Calculated properties

With BLYP, we obtain for RbLi2VO4 (space group No. 121) (lattice parameters set to KLi2VO4 values) a mean electronic relative permittivity of 3.267, a long-wavelength refractive index (mean over directions) of 1.808 and a birefringence (extraordinary less ordinary index) of 0.050.
With r²SCAN, we obtain for tantalum niobium cobalt silicide (Ta$_{3}$NbCo$_{4}$Si$_{4}$) (space group No. 215) a volume of 14.6 Å³/atom.
Calculations on MnO (manganese monoxide) (space group No. 131) with PBEsol+SOC (remark: not the ground state) yield a magnetic moment of 1.60 μB/atom.
With PBEsol, we obtain for Be2PN3 (space group Cmc21) a formation energy of -1.16 eV/atom.
With HSE06, we obtain for cadmium mercury sulfide (Cd$_{2}$HgS$_{3}$) (space group No. 186) a density of 5.625 g/cm³, a mean distance to the nearest neighbour of 2.552 Å, a lattice constant a of 4.178 Å, a lattice constant c of 20.37 Å and a mean distance from the Hg site to its 4 nearest neighbours of 2.562 Å.
Calculations on GaWCN (space group No. 156) with LDA yield a density of states within about 0.2 eV of the Fermi level of 0.232 states/eV per atom and a mean Fermi velocity of 4.493 10⁵ m/s.
With PET-OMat-S (machine-learned potential), we obtain for Ta$_{2}$Nb$_{2}$GeSi (space group No. 99) a formation energy of -0.33 eV/atom.
With r²SCAN, we obtain for LuVO4 (space group Cmcm) a formation energy of -3.18 eV/atom.
With PBEsol, we obtain for CdGeAsSb (space group No. 9) (-1% isotropic strain within the (100) plane) (remark: without LO-TO splitting) a highest zone-center phonon of 257 cm-1.
With PBEsol, we obtain for BaMg2P2 (space group I4/mmm) a volume of 23.3 Å³/atom.
Calculations on Hg8SeTe7 (space group P-4m2) with r2SCAN+D3(BJ)-ATM yield a formation energy of -0.18 eV/atom.
Calculations on rubidium tin hydride (Rb$_{2}$SnH$_{6}$) (space group No. 164) with MACE-MPA-0 (machine-learned potential) yield a volume of 16.4 Å³/atom.
Calculations on SrCd$_{2}$As$_{2}$O$_{8}$ (space group No. 148) with PBEsol yield an elastic constant C44 of 32.39 GPa, a highest zone-centre vibration of the computed cell of 848.1 cm⁻¹, a Poisson's ratio (Hill average) of 0.382, a longitudinal speed of sound in a polycrystal of 4.508 km/s, a transverse speed of sound in a polycrystal of 1.968 km/s and an elastic Debye temperature of 283.6 K.
With r²SCAN, we obtain for MoO3 (space group P4/ncc) a highest zone-centre vibration of the computed cell of 1033 cm⁻¹.
With r²SCAN, we obtain for Cd$_{3}$Zn$_{2}$SSe$_{4}$ (space group No. 160) a lattice constant a of 4.156 Å, a lattice constant c of 51.41 Å, a density of 5.285 g/cm³ and a mean distance to the nearest neighbour of 2.515 Å.
With LDA, we obtain for intermetallic TiMo (space group No. 67) a density of states within about 0.2 eV of the Fermi level of 1.410 states/eV per atom and a mean Fermi velocity of 2.918 10⁵ m/s.
Calculations on intermetallic Pd$_{2}$PtAg (space group No. 123) with SevenNet-0 (machine-learned potential) yield a lowest optical phonon at the zone centre (negative if imaginary) of 72.06 cm⁻¹.
Calculations on Cu2CdIn2Se3S2 (space group Cm) with PBEsol yield a volume of 23.4 Å³/atom.
Calculations on ReO3-type CaHfF$_{6}$ with LDA yield a calculated band gap of 7.24 eV.
With PET-OMat-S (machine-learned potential), we obtain for GaAlP2 (space group P-4m2) (+3% uniaxial strain along [100]) an energy relative to the unstrained cell of 6.942 meV/atom and a uniaxial stress, positive in tension of 3.506 GPa.
With DD-PBE0, we obtain for Hf$_{2}$TiGeO$_{8}$ (space group No. 65) (with the lattice vectors of Hf$_{2}$SnGeO$_{8}$) a calculated band gap of 3.43 eV.
With AM05, we obtain for Pt2CuSi (space group P4/mmm) (on the lattice of Rh2CuSi) a density of states within about 0.2 eV of the Fermi level of 0.417 states/eV per atom and a mean Fermi velocity of 5.907 10⁵ m/s.
Calculations on rubidium calcium magnesium antimonide (Rb$_{2}$CaMgSb$_{2}$) (space group No. 115) with SOGGA yield a shear modulus (Hill average) of 11.93 GPa, a Young's modulus (Hill average) of 30.16 GPa, an elastic constant C11 of 44.07 GPa, an elastic constant C12 of 9.53 GPa and an elastic constant C13 of 13.42 GPa.
With LDA, we obtain for intermetallic BaSrAuZn (space group No. 160) a density of states within about 0.2 eV of the Fermi level of 0.728 states/eV per atom and a mean Fermi velocity of 4.277 10⁵ m/s.
Calculations on In3AlP3Sb (space group Cm) with HLE16 yield an electron effective mass of 0.10 m_e.
Calculations on SnSi5 (space group I-4m2) (at 1.5 GPa) with HSE06 yield a calculated band gap of 0.89 eV.
Calculations on cesium gold bromide (Cs$_{2}$AuBr) (space group No. 123) (with the lattice vectors of Cs$_{2}$AuCl) with BEEF-vdW yield a calculated band gap of 2.28 eV.
Calculations on RbScTe2 (space group P63/mmc) with PBEsol yield a lowest optical phonon at the zone centre (negative if imaginary) of 32.13 cm⁻¹, a mean electronic relative permittivity of 8.399 and a long-wavelength refractive index (mean over directions) of 2.898.
With HSE06, we obtain for CdZnSi$_{2}$SbP$_{3}$ (space group No. 1) (at 4 GPa) (remark: without LO-TO splitting) a highest zone-center phonon of 513 cm-1.
Calculations on SrCaAl4O8 (space group Pm) with SevenNet-0 (machine-learned potential) yield a bulk modulus of 139 GPa.
Calculations on Ge3C (space group P3m1) with PET-OMAD-S (machine-learned potential) yield a lowest optical phonon at the zone centre (negative if imaginary) of -232.5 cm⁻¹.
With PBEsol, we obtain for intermetallic PdAg$_{2}$ (space group No. 164) (remark: without LO-TO splitting) a highest zone-center phonon of 186 cm-1.